First-principles data

[evGW0@r2SCAN] SrLaF5 (space group P4/mmm, no. 123): calculated lowest direct bandgap = 9.229 eV
[PBEsol] Eu2Pd2Al (space group Fdd2): calculated bandgap energy = 0.00 eV
[rVV10] Mn2CoS2O4 (space group Cm), +0.8% uniaxial strain along [010] (remark: doubtful): near-E_F spin polarization = 87.33 %
[vdW-DF2] Sr3NiO (space group Pm-3m): Poisson's ratio from the Hill-averaged bulk and shear moduli = 0.277, isotropic aggregate V_P = 4.071 km s⁻¹, polycrystalline transverse sound velocity = 2.262 km s⁻¹, elastic Debye temperature θ_D = 248.9 K